Computed values

aqueous [Ru(C₆H₅O₇)(H₂O)₃]⁻ ion, octahedral, singlet, ligand bound by 1 alcohol OH and 2 carboxyl O, protonated at coordinated alcohol O; ligand, in any protonation state: citrate
functional: B3LYP-D4/C-PCM with no outer waters
bond length r(O-H) at the H bearing the most positive charge: 0.971 Å
E_ZPE: 508.6 kJ/mol
coordination number of the Ru center: 6

Bi(NO₃)(OH)(H₂O)₅⁺ (aq), distorted pentagonal bipyramidal, singlet, ligand bound by 1 O; ligand, in any protonation state: nitrate
functional: B3LYP-D4/C-PCM with no outer waters
bond length r(O-H) at the H bearing the most positive charge: 0.972 Å
E_ZPE: 394.8 kJ/mol
coordination number of the Bi center: 7

uncharged aqueous species [Cu(C₉H₆NO)(H₂O)], distorted T-shaped, singlet, ligand bound by 1 phenolic O and 1 ring N; ligand, in any protonation state: 8-hydroxyquinolinate
functional: B3LYP-D4/C-PCM with no outer waters
bond length r(O-H) at the H bearing the most positive charge: 0.971 Å
E_ZPE: 403.6 kJ/mol
coordination number of the Cu center: 3

[Ir(C₂H₇NO)(H₂O)₄]³⁺ complex in water, octahedral, singlet, ligand bound by 1 alcohol OH and 1 amine N, protonated at coordinated alcohol O; ligand, in any protonation state: ethanolamine
functional: B3LYP-D4/C-PCM with no outer waters
bond length r(O-H) at the H bearing the most positive charge: 0.975 Å
E_ZPE: 546.8 kJ/mol
coordination number of the Ir center: 6